Simulation summary

compound & case & functional & remark & result \\
\hline
gaseous Ge2 & name: digermanium & ωB97M-V//ωB97X-D3(BJ) & the singlet is spin-contaminated, so the true gap is probably about twice this & electronic energy of the singlet state with respect to the triplet state 0.18 eV \\
gas-phase reaction SiH3(nPr) → SiH4 + propene & - & ωB97M(2)//PBE0-D3(BJ) & not checked against measurements & enthalpy change of the reaction at 298 K 112.9 kJ mol⁻¹ \\
gas-phase dissociation GeF4(SMe2) → GeF4 + Me2S & - & ωB97M-V//ωB97X-D3(BJ) & not checked against measurements & D_0 0.47 eV \\
scandium-doped Hf$_{0.5}$Zr$_{0.5}$O$_{2}$ in the polar Pca2_1 phase, Sc on 6.25% of cation sites with compensating V_O on 1.56% of O sites & Hf$_{15}$Zr$_{15}$Sc$_{2}$O$_{63}$ SQS (one configuration), (111) film, in-plane strain +1% biaxial, single domain, long axis labelled 1, polarization axis labelled 3 with its sense taken from the fluorite parent & r2SCAN+rVV10 & not checked against measurements & piezoelectric constant e$_{33}$ -1.16 C/m²; piezoelectric constant e$_{31}$ -1.63 C/m²; piezoelectric constant e$_{32}$ -1.55 C/m²; piezoelectric constant e$_{15}$ -0.24 C/m²; piezoelectric constant e$_{24}$ 0.68 C/m² \\
initially bare Ag(100), after adsorbing 12.0 Br per nm² & reaction 1/2 Br2(g) → Br(surface), 1.33 nm² cell & RPBE//r2SCAN+rVV10 & r2SCAN+rVV10 missed its lab check; a rebuilt layer, which a real surface needn't reach & cumulative average reaction energy up to this coverage, starting from zero -0.83 eV; average ΔE of reaction over the coverage range from 9.0 per nm² to the present coverage -0.59 eV \\
amorphous 1:3:6 indium-gallium-zinc oxide & O atom (neighbours Ga at 1.84 Å (which has 4 O), Ga at 1.88 Å (4 O), Zn at 1.98 Å (4 O); 3.63 Å from the defect) at an O vacancy (charge 0; the missing O was bonded to 2 Ga and 1 Zn; nearest metals Ga at 1.3 Å, Ga at 1.3 Å, Zn at 3.0 Å, Zn at 3.0 Å and Zn at 3.5 Å), 1 eV broadening, energies calibrated against the measured ZnO peak & r2SCAN with half a core hole & such values missed their lab check; a learned potential made the glass; includes a lasting rearrangement of the glass & O K-edge onset energy (σ = 0.25 Mb) 532.68 eV; normalized first moment of the O K-edge XAS spectrum over 528–548 eV 539.16 eV; 1st peak energy in O K-XANES (of 2 peaks) 537.4 eV; energy position of oxygen K-edge XANES peak 2 of 2 546.0 eV \\
amorphous In-Ga-Zn oxide (In:Ga:Zn = 1:1:4) & Zn atom (bonded to 5 O; to 4 O without the defect; 2.60 Å from the defect) at interstitial H (charge -1; as a hydroxyl; nearest metals Zn at 2.4 Å, Zn at 2.6 Å, Zn at 2.6 Å, Ga at 2.7 Å and In at 2.7 Å) & r²SCAN & not checked against measurements; a learned potential made the glass; the structure isn't a minimum in HSE06; it may ionize in a larger cell; metals trap two of the electrons, and in HSE06 such forms are almost never as stable as charge +1; without the cell's charged background, about 0.2 eV higher per unit of positive charge; with the core hole its sign may differ & Zn 1s binding energy shift without final-state effects, relative to the Zn average in the defect-free film -0.06 eV; initial-state Zn 1s core-level shift (CLS) from the same atom's binding energy in the pristine structure -0.45 eV \\
clean Mo(110) & reaction HCOOH → CHO2* + H* (by C-H scission), lateral cell area: 1.12 nm² & optB88-vdW//r2SCAN+rVV10 & r2SCAN+rVV10 missed its lab check on barriers & energy barrier with respect to the adsorbed state 0.49 eV; transition-state energy referenced to the reactants at infinite separation -1.22 eV \\